DFT results

C on O's site next to a vacancy of O in HfZrO4 (Pc) (polar orthorhombic phase, Hf and Zr in alternate (001) planes, charge +2, on the O site with 2 Hf at 2.04 to 2.14 Å and 1 Zr at 2.17 Å and the O site with 2 Zr at 2.03 to 2.16 Å and 1 Hf at 2.13 Å, atom: O with 1 C at 1.57 Å, 1 Hf at 2.13 Å and 2 Zr at 2.14 to 2.21 Å, 1.6 Å from the defect) was studied in r²SCAN, where its O Bader charge q (ground state) equals -1.18 e and its shift in the QTAIM atomic charge of O from its value in the defect-free crystal equals 0.14 e.

Within r2SCAN on r2SCAN+rVV10 geometries, an O atom (in a molecule with no bond to the surface; bonded to H and C; donating an H bond to O) of intact adsorbed hexafluoroacetylacetone (enol) on amorphous SiO2 surface with OH at an areal density of 4.1 nm⁻² (surface coverage 0.69 nm⁻²) (remark: one small patch, and a learned potential made the glass; the surface is metastable, as it has a lower form) is found to have a ground-state q_Bader(O) of -1.17 e, a QTAIM charge of O in the presence of the core hole, including the hole's charge of -0.72 e and a Bader electron gain ΔN of the adsorbate in response to core ionization (overestimates the transferred charge) of 0.05.

A surface O atom (bonded to 3 Hf, and to Hf of the adsorbate; 1.1 Å below the adsorbate-free surface's top heavy atom) beside intact adsorbed HfCl4 on hydroxylated monoclinic HfO2 (-111) facet with 2.3 terminal OH and 2.3 μ-OH groups per nm² (surface coverage 0.76 nm⁻²) was studied in r2SCAN on r2SCAN+rVV10 geometries (remark: partly dissociated, with a bond stretched by over 18%; at best metastable, as a reacted form is lower; a bond of the surface opens), where its ground-state q_Bader(O) equals -1.37 e and its QTAIM charge of O in the presence of the core hole, including the hole's charge equals -0.84 e.

Within r2SCAN on r2SCAN+rVV10 geometries, a surface O atom (bonded to 2 Al, and to Si of the adsorbate; 0.2 Å above the adsorbate-free surface's top heavy atom) beside intact adsorbed SiH2(NEt2)2 on bare α-Al2O3(0001) (coverage 0.73 per nm²) (remark: partly dissociated, with a bond stretched by over 18%) is found to have a ground-state q_Bader(O) of -1.67 e and a QTAIM charge of O in the presence of the core hole, including the hole's charge of -0.97 e.

Within r2SCAN on r2SCAN+rVV10 geometries, an O atom (bonded to 3 Ru of the surface; one of 2 alike) of reacted RuO4 (split into O2Ru (on Ru) and 2 × O (on Ru)) on bare Ru(0001) (coverage 0.99 per nm²) (remark: other products may be lower) is found to have a ground-state q_Bader(O) of -0.85 e, a QTAIM charge of O in the presence of the core hole, including the hole's charge of -0.64 e and a Bader electron gain ΔN of the adsorbate in response to core ionization (overestimates the transferred charge) of 0.83.

Within r²SCAN, a Bi substitutional on In in cubic In2O3 (charge q = +2, host site In (CN 6, d(In–O) = 2.18 Å)) is found to have an average Bader charge of 6 O atoms 2.1 Å from the defect center of -1.21 e, an average Bader charge of 6 In atoms 3.4 Å from the defect center of 1.93 e and an average Bader charge of 3 In atoms 3.9 Å from the defect center of 1.94 e.

A surface O atom (bonded to 3 Mo, and to Ru of the adsorbate; 0.1 Å above the adsorbate-free surface's top heavy atom) beside reacted tricarbonyl(2,3-dimethylbutadiene)ruthenium (split into C8H10O2Ru (on Mo and O) and CO (on Mo)) on p(2×1)-O/Mo(110) (0.5 ML, threefold hollow) (surface coverage 0.89 nm⁻²) was studied in r2SCAN on r2SCAN+rVV10 geometries (remark: other products may be lower), where its ground-state q_Bader(O) equals -1.11 e and its QTAIM charge of O in the presence of the core hole, including the hole's charge equals -0.77 e.

Within r²SCAN, Cd on Zr's site in monoclinic ZrO2 (P21/c) (charge -2) is found to have an average Bader charge of 2 O atoms 2.2 Å from the defect center of -1.26 e, a QTAIM charge of a single O atom 2.3 Å away from the defect centre of -1.32 e, a mean net Bader charge of 3 oxygen atoms located 2.4 Å from the center of the defect (algebraically lower of 2 site types there) of -1.33 e, a partial charge q from Bader analysis of one O atom 2.4 Å away from the defect center, the higher in signed value of 2 types there of -1.27 e, a QTAIM charge of a single Zr atom 3.3 Å away from the defect centre of 2.65 e and an average Bader charge of 2 Zr atoms 3.4 Å from the defect center of 2.65 e.

A pair made of a N substitutional on O and a Si substitutional on Ga in monoclinic Ga2O3 (charge state 0, O site with 4 Ga neighbours at 1.87–2.07 Å and Ga site with 4 O neighbours at 1.84–1.87 Å) was studied in r²SCAN, where its average Bader charge of 2 O atoms 2.1 Å from the defect center equals -1.47 e, its QTAIM charge of a single O atom 2.2 Å away from the defect centre equals -1.50 e, its QTAIM charge of a single Ga atom 2.5 Å away from the defect centre equals 1.95 e, its average Bader charge of 2 Ga atoms 2.6 Å from the defect center equals 1.96 e, its average Bader charge of 2 O atoms 3.0 Å from the defect center equals -1.30 e and its average Bader charge of 2 O atoms 3.1 Å from the defect center equals -1.30 e.

Within r2SCAN on r2SCAN+rVV10 geometries, a surface O atom (bonded to Zn and 2 In, and to Mg of the adsorbate; 1.8 Å below the adsorbate-free surface's top heavy atom) beside reacted MgCp2 (split into C5H5Mg (on O and Zn) and C5H5 (on In)) on bare amorphous InGaZnO4 (coverage 0.86 per nm²) (remark: one small patch, and a learned potential made the glass; other products may be lower) is found to have a ground-state q_Bader(O) of -1.33 e and a QTAIM charge of O in the presence of the core hole, including the hole's charge of -0.84 e.

An O atom (bonded to 1 Ti at 1.98 Å and 2 Zr at 2.08 to 2.17 Å; 0.9 Å from the defect's centre; 2.0 Å into the monoclinic ZrO2(010) from the electrode's outer plane) at an O vacancy (2.0 Å into the monoclinic ZrO2(010) from the electrode's outer plane) in a stack of (010)-oriented monoclinic ZrO2 between two (001)-oriented TiN electrodes with O added at an areal density of 5.5 nm⁻² was studied in r²SCAN (remark: one small model of the interface; includes a wider rearrangement of the stack; atoms move off their sites; the defect has rebonded away from its first site), where its q_Bader(O) in the ground state equals -1.32 e and its electron gain on the core-hole atom in bands within about 1 eV of the Fermi level equals 0.00.

Within r2SCAN on r2SCAN+rVV10 geometries, an O atom (bonded to C; one of 2 alike) of intact adsorbed CoCp(CO)2 on clean Si(100)-p(2×2) with buckled dimers (surface coverage 0.85 nm⁻²) (remark: partly dissociated, with a bond stretched by over 18%; less sure, as electrons probably drifted into a level that the hole pulls down) is found to have a QTAIM charge of O in the presence of the core hole, including the hole's charge of -0.69 e and a Bader electron gain ΔN of the adsorbate in response to core ionization (overestimates the transferred charge) of 0.37.